{"formula": "AuCuSn2", "sg": "R-3", "xc": "SCAN", "remark": "doubtful: it includes the strain energy of another functional's geometry", "formation energy [eV/atom]": -0.11}
{"formula": "bct Sn", "sg": "I4/mmm", "case": "Immm starting geometry", "xc": "DFT (PBEsol)", "bulk modulus [GPa]": 55, "experimental value": "bulk modulus = 56.65 GPa (body-centered tetragonal, high-pressure phase, extrapolated to zero pressure, diamond anvil XRD)"}
{"formula": "Ba2SrO3", "sg": "P-3m1", "xc": "DFT (PBEsol)", "hole mass (harmonic mean over directions) [m_e]": 1.494, "shear modulus (Hill average) [GPa]": 46.73, "Young's modulus (Hill average) [GPa]": 118.0, "elastic constant C11 [GPa]": 140.5, "elastic constant C12 [GPa]": 50.48}
{"formula": "Al6PAs3Sb2", "sg": "Pmm2", "xc": "DFT-LDA", "shear modulus (Hill average) [GPa]": 36.70, "Young's modulus (Hill average) [GPa]": 93.70, "Poisson's ratio (Hill average)": 0.277, "Vickers hardness (empirical estimate) [GPa]": 5.542, "longitudinal speed of sound in a polycrystal [km/s]": 5.586}
{"formula": "wurtzite InAs", "case": "-2% (0001) biaxial strain", "xc": "DFT (PBEsol)", "strain normal to the (0001) plane [%]": 1.188}
{"formula": "K2Mn2O3", "sg": "P21/c", "case": "-2.25% biaxial strain parallel to (100), zero out-of-plane strain", "xc": "DFT (PBE)", "net magnetic moment [μB/atom]": 1.43}
{"formula": "SnPt2S6", "case": "ultrathin sheet", "xc": "DFT (PBEsol)", "formation energy [eV/atom]": -0.44}
{"formula": "Sc5AlN6", "sg": "C2/m", "case": "+2% (001) biaxial strain", "xc": "DFT (PBE)", "volume [Å³/atom]": 11.3}
{"formula": "ScSbSe2Te", "sg": "R3m", "case": "+0.8% (0001) biaxial strain", "xc": "PBE+D3(BJ)", "strain normal to the (0001) plane [%]": -0.536}
{"formula": "CsBiF4", "sg": "R-3m", "case": "shear strain of +0.75% between the [0001] and [1-100] directions", "xc": "DFT (PBEsol)", "energy relative to the unstrained cell [meV/atom]": 0.073, "shear stress [GPa]": 0.142}
{"formula": "Cu6SeTe5", "sg": "P3m1", "case": "at 1.5 GPa", "xc": "DFT (PBE)", "lattice constant a [Å]": 4.161, "lattice constant c [Å]": 18.75, "density [g/cm³]": 6.489, "mean distance to the nearest neighbour [Å]": 2.533, "mean distance from the Te site to its first shell of neighbours [Å]": 2.585}
{"formula": "MnHg2Ga2", "sg": "Fmmm", "xc": "DFT (PBE)", "remark": "not the ground state", "density of states within about 0.2 eV of the Fermi level [states/eV per atom]": 0.469, "spin polarisation near the Fermi level [%]": -64.49, "largest spin moment on one atom [μB]": 1.518}
{"formula": "Mn3Co3Pt2", "sg": "P4mm", "case": "under uniaxial strain of +2.4% in the [110] direction", "xc": "DFT (PBE)", "remark": "not the ground state", "net magnetic moment [μB/atom]": 2.07}
{"formula": "Zn4SeTe3", "sg": "R3m", "xc": "PET-OMAD-S (machine-learned potential)", "remark": "without LO-TO splitting", "highest zone-center phonon frequency [cm-1]": 217}
{"formula": "InSbSeTe2", "sg": "R3m", "xc": "PET-MAD-S 1.6+D3(BJ) (machine-learned potential)", "lowest optical phonon at the zone centre (negative if imaginary) [cm⁻¹]": 37.02}
{"formula": "CdZnS2", "sg": "P-4m2", "xc": "PET-OMat-S (machine-learned potential)", "lowest optical phonon at the zone centre (negative if imaginary) [cm⁻¹]": 69.32}